Computed values

La₂Te(110) surface in I4/mmm / r²SCAN+rVV10 / E_surf 0.95 J/m^2
FeCo₃Ge(011̄8) surface in R3m / r²SCAN / E_surf 2.01 J/m^2
CuCdAlTe₃(510) surface in C222₁ / r²SCAN / E_surf 0.38 J/m^2
Y2N in R-3m, (10-17) surface / r²SCAN+rVV10 / E_surf 1.32 J/m^2